Task: estimate the r2SCAN on r2SCAN+rVV10 geometries result for a surface Zn atom (bonded to 3 O, and to F of the adsorbate; level with the adsorbate-free surface's top heavy atom) beside intact adsorbed MoF6 on bare wurtzite ZnO(10-10) (coverage 0.75 per nm²) (remark: at best metastable, as a reacted form is lower; a bond of the surface opens).
Answer: net Bader charge of the zinc atom in the ground state 1.33 e and Q$_{Bader}$ of Zn (final state, incl. core-hole charge) 1.91 e